clean Si(100)-p(2×2) with buckled dimers, Si atom (in C8H21N2Si; bonded to H and 2 N, and to Si of the surface) of reacted SiH2(NHtBu)2 (split into C8H21N2Si (on Si) and H (on Si)), at a coverage of 0.42/nm² by HSE06 ΔSCF on r2SCAN+rVV10 geometries (remark: its lab check passed, but had no case like this; other products may be lower) → Si 2p3/2 core-level binding energy (CLBE, from the surface's pre-adsorption vacuum level, aligned to one measured peak) 106.25 eV, Si 2p3/2 CLS relative to the substrate component 1.96 eV
bare β-Si3N4(0001), surface Si atom (bonded to 3 N, and to Co of the adsorbate; 0.2 Å below the adsorbate-free surface's top heavy atom) beside intact adsorbed dicobalt hexacarbonyl tert-butylacetylene, coverage 0.67 per nm² by HSE06 ΔSCF on r2SCAN+rVV10 geometries (remark: its lab check passed, but had no case like this; the surface is metastable, as it has a lower form; partly dissociated, with a bond stretched by over 18%; at best metastable, as a reacted form is lower; a bond of the surface opens) → Si 2p3/2 core-level binding energy (CLBE, from the surface's pre-adsorption vacuum level, aligned to one measured peak) 106.48 eV, Si 2p3/2 CLS relative to the substrate component -0.34 eV
(10-10) surface of AlN with one OH group bound to each outermost aluminum atom and one hydrogen atom to each outermost nitrogen atom, Si atom (in Cl5Si2; bonded to 2 Cl and Si, and to O of the surface) of the adsorbed product of the step O-H* + Si2Cl6 → O-Si(SiCl3)Cl2* + HCl (SiCl3 = trichlorosilyl), at a coverage of 1.08/nm² by PBEsol ΔSCF on r2SCAN+rVV10 geometries (remark: its lab check passed, but had no case like this; the surface is metastable, as it has a lower form; the product may have lower forms) → Si 2p3/2 core-level binding energy (CLBE, from the surface's pre-adsorption vacuum level, aligned to one measured peak) 107.24 eV